According to r2SCAN, CaLaSn in P4/nmm, No. 129 has a Sn 5p orbital occupancy per atom of 3.6 and a centre of gravity of the occupied Sn 5p states with respect to the Fermi energy of -1.40 eV. According to r2SCAN+U, Ba₂NpCmO₆ in C2/m, No. 12 has a Ba 5p orbital occupancy per atom of 5.9, a barycentre of the filled part of the Ba 5p band referenced to the valence band edge E_v of -12.28 eV, a Np 6d orbital occupancy per atom of 1.6, a barycentre of the filled part of the Np 6d band referenced to the valence band edge E_v of -4.02 eV, a Np 5f orbital occupancy per atom of 3.6 and a barycentre of the filled part of the Np 5f band referenced to the valence band edge E_v of -1.77 eV. According to r2SCAN, V₃W₂Si₃ in Ibam, No. 72 has a V 3d orbital occupancy per atom of 4.0, a centre of gravity of the occupied V 3d states with respect to the Fermi energy of -2.03 eV, a W 5d orbital occupancy per atom of 5.2, a centre of gravity of the occupied W 5d states with respect to the Fermi energy of -3.18 eV, a Si 3p orbital occupancy per atom of 3.0 and a centre of gravity of the occupied Si 3p states with respect to the Fermi energy of -4.35 eV. According to r2SCAN, ZnAl14Si in Amm2 has a Zn 3d orbital occupancy per atom of 9.9, a centre of gravity of the occupied Zn 3d states with respect to the Fermi energy of -7.97 eV, an Al 3p orbital occupancy per atom of 2.1, a centre of gravity of the occupied Al 3p states with respect to the Fermi energy of -4.66 eV, a Si 3p orbital occupancy per atom of 2.8 and a centre of gravity of the occupied Si 3p states with respect to the Fermi energy of -4.27 eV. According to r2SCAN, Zr₆PdZn in Pm3̄, No. 200 has a Zr 4d orbital occupancy per atom of 3.2, a centre of gravity of the occupied Zr 4d states with respect to the Fermi energy of -1.28 eV, a Pd 4d orbital occupancy per atom of 9.1, a centre of gravity of the occupied Pd 4d states with respect to the Fermi energy of -3.38 eV, a Zn 3d orbital occupancy per atom of 9.9 and a centre of gravity of the occupied Zn 3d states with respect to the Fermi energy of -6.84 eV. According to r2SCAN, Na₂Al₂As₃ in P2₁/c, No. 14 has an Al 3p orbital occupancy per atom of 1.8, an As 4s orbital occupancy per atom of 1.6, a barycentre of the filled part of the As 4s band referenced to the valence band edge E_v of -9.99 eV, an As 4p orbital occupancy per atom of 4.0 and a barycentre of the filled part of the As 4p band referenced to the valence band edge E_v of -2.01 eV. At the r2SCAN level, Pd₄Ag₂Au₃ in C2/m, No. 12 shows a Pd 4d orbital occupancy per atom of 9.4, a centre of gravity of the occupied Pd 4d states with respect to the Fermi energy of -2.03 eV, an Ag 4d orbital occupancy per atom of 9.8, a centre of gravity of the occupied Ag 4d states with respect to the Fermi energy of -4.30 eV, an Au 5d orbital occupancy per atom of 9.7 and a centre of gravity of the occupied Au 5d states with respect to the Fermi energy of -4.00 eV. According to r2SCAN, MnZn₂ in I4/mmm, No. 139 has a Mn 3d orbital occupancy per atom of 5.8, a centre of gravity of the occupied Mn 3d states with respect to the Fermi energy of -3.13 eV, a Zn 3d orbital occupancy per atom of 10 and a centre of gravity of the occupied Zn 3d states with respect to the Fermi energy of -7.76 eV. At the r2SCAN level, Gd₂GaSbO₇ in Imma, No. 74 shows a Gd 5d orbital occupancy per atom of 1.1, a barycentre of the filled part of the Gd 5d band referenced to the valence band edge E_v of -3.00 eV, a Gd 4f orbital occupancy per atom of 7.1, a barycentre of the filled part of the Gd 4f band referenced to the valence band edge E_v of -2.74 eV, a Ga 4s orbital occupancy per atom of 0.5 and a barycentre of the filled part of the Ga 4s band referenced to the valence band edge E_v of -5.45 eV. According to r2SCAN+rVV10, ScPoI in Pmmn, No. 59 has a Sc 3d orbital occupancy per atom of 1.7, a barycentre of the filled part of the Sc 3d band referenced to the valence band edge E_v of -2.55 eV, a Po 6p orbital occupancy per atom of 4.6, a barycentre of the filled part of the Po 6p band referenced to the valence band edge E_v of -2.38 eV, an I 5p orbital occupancy per atom of 5.3 and a barycentre of the filled part of the I 5p band referenced to the valence band edge E_v of -3.05 eV. At the r2SCAN level, ZrCo2RuB in P4/mmm shows a Zr 4d orbital occupancy per atom of 2.9, a centre of gravity of the occupied Zr 4d states with respect to the Fermi energy of -3.04 eV, a Co 3d orbital occupancy per atom of 7.9, a centre of gravity of the occupied Co 3d states with respect to the Fermi energy of -2.30 eV, a Ru 4d orbital occupancy per atom of 7.4 and a centre of gravity of the occupied Ru 4d states with respect to the Fermi energy of -3.21 eV. According to r2SCAN, La3Ni2Cu9 in Immm has a Cu 3d orbital occupancy per atom of 9.7 and a centre of gravity of the occupied Cu 3d states with respect to the Fermi energy of -3.12 eV. According to r2SCAN, La₇Rh₃ in P6₃mc, No. 186 has a La 5d orbital occupancy per atom of 2.2, a centre of gravity of the occupied La 5d states with respect to the Fermi energy of -1.55 eV, a La 4f orbital occupancy per atom of 0.2, a centre of gravity of the occupied La 4f states with respect to the Fermi energy of -1.67 eV, a Rh 4d orbital occupancy per atom of 8.3 and a centre of gravity of the occupied Rh 4d states with respect to the Fermi energy of -2.58 eV. According to r2SCAN+U, In₂GaVO₆ in R3, No. 146 has an In 5s orbital occupancy per atom of 0.5, a barycentre of the filled part of the In 5s band referenced to the valence band edge E_v of -6.40 eV, an In 5p orbital occupancy per atom of 0.7, a barycentre of the filled part of the In 5p band referenced to the valence band edge E_v of -4.73 eV, a Ga 4s orbital occupancy per atom of 0.5 and a barycentre of the filled part of the Ga 4s band referenced to the valence band edge E_v of -7.30 eV. According to r2SCAN, Zr₅CuSn₃ in P6₃/mcm, No. 193 has a Zr 4d orbital occupancy per atom of 3.2, a centre of gravity of the occupied Zr 4d states with respect to the Fermi energy of -1.66 eV, a Cu 3d orbital occupancy per atom of 9.6, a centre of gravity of the occupied Cu 3d states with respect to the Fermi energy of -3.30 eV, a Sn 5s orbital occupancy per atom of 1.3 and a centre of gravity of the occupied Sn 5s states with respect to the Fermi energy of -7.76 eV. At the r2SCAN level, La₂Rh₂Al₃ in C2/m, No. 12 shows an Al 3p orbital occupancy per atom of 2.0 and a centre of gravity of the occupied Al 3p states with respect to the Fermi energy of -2.82 eV. At the r2SCAN level, La₅Cu₆O₄S₇ in Imma, No. 74 shows a La 5d orbital occupancy per atom of 1.3, a centre of gravity of the occupied La 5d states with respect to the Fermi energy of -3.78 eV, a La 4f orbital occupancy per atom of 0.2, a centre of gravity of the occupied La 4f states with respect to the Fermi energy of -2.74 eV, a Cu 3d orbital occupancy per atom of 9.7 and a centre of gravity of the occupied Cu 3d states with respect to the Fermi energy of -2.13 eV. At the r2SCAN level, alpha-UB₂C shows a C 2p orbital occupancy per atom of 3.1 and a centre of gravity of the occupied C 2p states with respect to the Fermi energy of -5.07 eV. At the r2SCAN+rVV10 level, BaPuO₂(TeO₃)₂ in C2/m, No. 12 shows a Ba 5p orbital occupancy per atom of 5.9, a barycentre of the filled part of the Ba 5p band referenced to the valence band edge E_v of -10.65 eV, a Pu 6d orbital occupancy per atom of 1.6, a barycentre of the filled part of the Pu 6d band referenced to the valence band edge E_v of -3.85 eV, a Pu 5f orbital occupancy per atom of 4.8 and a barycentre of the filled part of the Pu 5f band referenced to the valence band edge E_v of -1.69 eV. At the r2SCAN level, Fe₃IrP₈ in P2/m, No. 10 shows a Fe 3d orbital occupancy per atom of 7.0, a centre of gravity of the occupied Fe 3d states with respect to the Fermi energy of -2.22 eV, an Ir 5d orbital occupancy per atom of 7.7, a centre of gravity of the occupied Ir 5d states with respect to the Fermi energy of -4.50 eV, a P 3p orbital occupancy per atom of 3.4 and a centre of gravity of the occupied P 3p states with respect to the Fermi energy of -4.59 eV. At the r2SCAN+rVV10 level, Bi₂Te in I4₁/amd, No. 141 shows a Bi 6s orbital occupancy per atom of 1.9, a centre of gravity of the occupied Bi 6s states with respect to the Fermi energy of -10.89 eV, a Bi 6p orbital occupancy per atom of 2.9, a centre of gravity of the occupied Bi 6p states with respect to the Fermi energy of -2.88 eV, a Te 5s orbital occupancy per atom of 1.8 and a centre of gravity of the occupied Te 5s states with respect to the Fermi energy of -10.95 eV. At the r2SCAN+rVV10 level, C12H23NO4 in Cc shows a N 2p orbital occupancy per atom of 3.8 and a barycentre of the filled part of the N 2p band referenced to the valence band edge E_v of -6.49 eV. According to r2SCAN, Ag3CrO4F in P-43m has a F 2p orbital occupancy per atom of 5.7 and a barycentre of the filled part of the F 2p band referenced to the valence band edge E_v of -3.27 eV. According to r2SCAN+U+rVV10, TlPbMnCl₅ in C2/c, No. 15 has a Mn 3d orbital occupancy per atom of 5.2, a barycentre of the filled part of the Mn 3d band referenced to the valence band edge E_v of -2.64 eV, a Cl 3p orbital occupancy per atom of 5.5 and a barycentre of the filled part of the Cl 3p band referenced to the valence band edge E_v of -1.98 eV. According to r2SCAN, SrPdGeN in P4/nmm, No. 129 has a N 2p orbital occupancy per atom of 4.5 and a centre of gravity of the occupied N 2p states with respect to the Fermi energy of -2.85 eV. According to r2SCAN, CoIrTe6 in R-3 has a Te 5p orbital occupancy per atom of 4.1 and a centre of gravity of the occupied Te 5p states with respect to the Fermi energy of -3.48 eV. According to r2SCAN, LaRh₄Zn₈ in I4/mmm, No. 139 has a Zn 3d orbital occupancy per atom of 10 and a centre of gravity of the occupied Zn 3d states with respect to the Fermi energy of -7.39 eV. At the r2SCAN level, Y₂Ni₂Cu₃ in C2/m, No. 12 shows an Y 4d orbital occupancy per atom of 2.3, a centre of gravity of the occupied Y 4d states with respect to the Fermi energy of -2.47 eV, a Ni 3d orbital occupancy per atom of 8.9, a centre of gravity of the occupied Ni 3d states with respect to the Fermi energy of -1.60 eV, a Cu 3d orbital occupancy per atom of 9.7 and a centre of gravity of the occupied Cu 3d states with respect to the Fermi energy of -3.30 eV. According to r2SCAN+rVV10, C₂₄H₂₂CuN₄O₈ in P1̄, No. 2 has a N 2p orbital occupancy per atom of 3.6, a barycentre of the filled part of the N 2p band referenced to the valence band edge E_v of -5.72 eV, a H 1s orbital occupancy per atom of 0.6, a barycentre of the filled part of the H 1s band referenced to the valence band edge E_v of -6.31 eV, a Cu 3d orbital occupancy per atom of 9.3 and a barycentre of the filled part of the Cu 3d band referenced to the valence band edge E_v of -2.26 eV. According to r2SCAN+rVV10, C₂₂H₂₄O₁₆Pr₂ in P1̄, No. 2 has an O 2p orbital occupancy per atom of 4.8 and a barycentre of the filled part of the O 2p band referenced to the valence band edge E_v of -3.18 eV. At the r2SCAN+U level, CuZnP₂O₇ in P2₁/c, No. 14 shows a Cu 3d orbital occupancy per atom of 9.2, a barycentre of the filled part of the Cu 3d band referenced to the valence band edge E_v of -3.13 eV, a Zn 3d orbital occupancy per atom of 10, a barycentre of the filled part of the Zn 3d band referenced to the valence band edge E_v of -3.84 eV, a P 3p orbital occupancy per atom of 1.1 and a barycentre of the filled part of the P 3p band referenced to the valence band edge E_v of -5.66 eV. At the r2SCAN level, YRuPdGe₂ in I4̄m2, No. 119 shows an Y 4d orbital occupancy per atom of 2.0, a centre of gravity of the occupied Y 4d states with respect to the Fermi energy of -2.77 eV, a Ru 4d orbital occupancy per atom of 7.5, a centre of gravity of the occupied Ru 4d states with respect to the Fermi energy of -2.49 eV, a Pd 4d orbital occupancy per atom of 9.2 and a centre of gravity of the occupied Pd 4d states with respect to the Fermi energy of -4.23 eV.